First-principles data

* gas-phase reaction In(OEt)3 + H2O → In(OH)(OEt)2 + EtOH: ωB97M-V//PBE0-D3(BJ) (remark: not checked against measurements; the saddle lies below the separated products; the reactants first form a complex; the barrier from the reactants' complex may be much higher) enthalpy of activation at 298 K (one step, relative to separated reactants) -54.5 kJ mol⁻¹, single-step activation free energy from separated reactants at 298 K and 1 bar -7 kJ mol⁻¹, single-step activation free energy from separated reactants at 500 K and 1 bar 25 kJ mol⁻¹, single-step activation free energy from separated reactants at 700 K and 1 bar 57 kJ mol⁻¹
* B6C in Cmcm: optB88-vdW//rev-vdW-DF2 (remark: not checked against measurements) formation energy per atom -0.06 eV per atom